formula; space group; case; method; remark; isotropic ³¹P hyperfine coupling constant [MHz]; b(³¹P) (A∥ = a + 2b) [MHz]
indium(III) phosphide; -; P-P pair (PIn–PIn), charge -1, spin 1/2, about C1 symmetry, nucleus: P with 3 In at 2.54 to 2.56 Å and 1 P at 2.70 Å, 2.7 Å from the atom with the most spin; DD-PBE0 on HSE06 geometries; "this charge is never the stable one; the isotropic part lacks core polarization"; 1050; 33.8
zinc-blende GaP; F-43m; Mn on Ga's site, charge 0, spin 2, about C3v symmetry, nucleus: P with 4 Ga at 2.35 to 2.36 Å, 5.95 Å from the atom with the most spin, mean of 6 alike; HSE06 hybrid DFT; the isotropic part lacks core polarization; 4.74; 0.50
4H-silicon carbide; -; P-P pair (PC–PSi), 4H polytype, charge +1, spin 1/2, on the hexagonal site of C and the quasi-cubic site of Si, about Cs symmetry, nucleus: P with 3 Si at 2.15 to 2.17 Å and 1 P at 2.20 Å, part of the defect, 2.2 Å from the atom with the most spin; HSE06 hybrid DFT; "this charge is never the stable one; the isotropic part lacks core polarization"; 370; 21.2
germanium; -; P-vacancy pair (PGe–VGe), at the measured lattice, charge -2, spin 1/2, about Cs symmetry, nucleus: P with 3 Ge at 2.38 Å, part of the defect, 3.62 Å from the atom with the most spin; DD-PBE0 on HSE06 geometries; "probably depends on the cell's size; sensitive to the k-mesh; the isotropic part lacks core polarization"; -4.21; 1.04
tetragonal hafnium orthosilicate; I4_1/amd, No. 141; B-P pair (BSi–PSi), charge -1, spin 1/2, about C1 symmetry, nucleus: P with 4 O at 1.60 to 1.68 Å, part of the defect and with the most spin; r²SCAN on HSE06 geometries; "this charge is never the stable one; the isotropic part lacks core polarization"; 2922; 128
bixbyite In2O3; Ia-3; P on O's site, charge +2, spin 1/2, about C1 symmetry, nucleus: P with 1 O at 1.61 Å and 3 In at 2.36 to 2.74 Å, part of the defect and with the most spin; DD-PBE0 on HSE06 geometries; "this charge is never the stable one; the isotropic part lacks core polarization"; 79.1; 223